[HSE06] o-HfO₂ (space group Pca2₁), V(O)–Al(Hf) center, charge +2, spin 1/2, on the O site with 4 Hf at a mean 2.18 Å, about C1 symmetry, nucleus: Hf with 7 O at 2.01 to 2.32 Å, 2.32 Å from the atom with the most spin (remark: the electron may be partly the host's own; the isotropic part lacks core polarization): A_iso(¹⁷⁷Hf) = -7.05 MHz, dipolar ¹⁷⁷Hf hyperfine coupling constant T (A∥ = a_iso + 2T) = 0.28 MHz